Calculated properties

We ran PBE on Ga2ScInO6 [#146] and found that its CBM effective mass is 0.28 m_0. When ordered In0.5Al0.5As [#160] is calculated with PBEsol, the length of lattice vector a is 4.157 Å and the cell length c is 40.77 Å. We ran GW (G0W0 from PBE) on luzonite-type In0.25Ga0.75P [#215] and found that its computed bandgap is 1.71 eV. When a (111)-oriented AuCu3-type ScIn3 surface (film thickness 7.7 Å) is calculated with PET-OMat-S (machine-learned potential), the γ_surf is 0.55 J m-2. When Cd8Zn4Se3S5Te4 [#1] is calculated with PBE+D3, the computed bandgap is 0.73 eV. When a neutral Ti vacancy (site 3 of 3) in TiSiC2 [P3m1] (36-atom cell, from the pure elements) is calculated with PBE (remark: doubtful: it includes the strain energy of another functional's geometry), the ΔEf is 7.25 eV. We ran PBE on Mo3Mn3Pt2 [P-6m2] and found that its density of electronic states g(E) within roughly 0.4 eV on either side of the Fermi level is 0.892 states/eV per atom. We ran AM05 on Tl substituting for Hg in MnHg2S3 [I-4m2] (1 in 8) (remark: doubtful) and found that its total spin magnetic moment of the cell is 0.104 μ_B and its largest single-site spin moment (m_max) is 4.186 μ_B. We ran PBEsol on a (001)-oriented PdSn4 surface [#68] (film thickness 9.6 Å) and found that its density of electronic states g(E) within roughly 0.2 eV on either side of the Fermi level is 0.511 states/eV per atom. When hafnium at the niobium position in NbW2CrP2 [#99] (1-in-4 replacement) is calculated with PET-OMat-S (machine-learned potential), the ΔE_sub is -0.05 eV. We ran HSE06@PBE on a sheet of MoWSe4 [C2/m] (1 layer) and found that its ionization potential (IP) is 5.32 eV. When the (010) surface of GaAlAs2 [Cm] (6.0 Å film) is calculated with HSE06@PBE, the CBM depth below vacuum is 4.19 eV. When the (10-10) surface of delafossite CuInO2 [R-3m] (3.9 Å film) is calculated with PBE, the mean nearest-neighbor separation is 1.869 Å, the film thickness t from the outermost nuclear positions is 3.121 Å and the minimum distance between any two atoms is 1.728 Å. We ran PBEsol+D3(BJ) on a 2D sheet of LuTlAsCl [#160] (2 layers thick) (remark: doubtful) and found that its ionization potential (IP) is 5.07 eV. We ran LDA on ordered Ta0.5Nb0.5C [#187] and found that its density of electronic states g(E) within roughly 0.4 eV on either side of the Fermi level is 0.728 states/eV per atom. We ran revPBE on ScTaN2O [#65] (remark: doubtful) and found that its CBM effective mass is 0.41 m_0.